Task: estimate the GGA-PBEsol result for PdTa₂ (I4/mcm).
Answer: bulk modulus B 229 GPa